Calculated properties

crystal & space group & case & experiment & theory & calculated band gap [eV] \\
\hline
BN & Fmm2 & uniaxial [010] strain of -3%, laterally clamped & unstrained BN (phase not stated): band gap = 6.4 eV (300 K, indirect) & PBE0 & 5.26 \\